DFT results

r2SCAN predicts that the (0001) surface plane of Ir2Ba2LiKO9 (P63/mmc, No. 194) has a specific surface energy of 0.60 J/m^2. r2SCAN+U predicts that the (01-12) surface of delafossite CuFeO2 (R-3m) has a specific surface energy of 0.76 J/m^2. r2SCAN gives the (001) surface plane of Hf3N4 (hafnium(IV) nitride) (Cmcm, No. 63) (remark: may be polar) a specific surface energy of 1.90 J/m^2. r2SCAN predicts that the (11-20) surface plane of TiSi3C4 (P3m1, No. 156) has a specific surface energy of 2.60 J/m^2. r2SCAN gives the (100) surface plane of ZrCs2Te3 (P21/c, No. 14) a specific surface energy of 0.15 J/m^2. PBEsol predicts that the (20-21) surface plane of AlY3Si5 (P-62m, No. 189) has a specific surface energy of 0.96 J/m^2. r2SCAN+rVV10 predicts that the (11-20) surface plane of AlGaSb2 (R3m, No. 160) has a specific surface energy of 0.73 J/m^2. r2SCAN predicts that the (110) surface plane of rock-salt barium telluride (Fm-3m, No. 225) has a specific surface energy of 0.45 J/m^2.